Computed values

With DFT-r2SCAN, we obtain for P at the coincidence interface of W(001) with TiN(001) (one solute atom per 0.80 nm², matched at 8:9 surface cells, rotated by 45°, TiN strained by -0.2% and -0.2%) (remark: not checked against measurements; an idealized interface, with no sites tried inside the TiN) a solute free-surface segregation energy, W fracture surface vs bulk W substitutional site (negative if favourable) of -5.02 eV.